Computed values

formula, symmetry, functional, E_form [eV/atom]
CeFeSiH, P4/nmm, DFT (r2SCAN), -0.56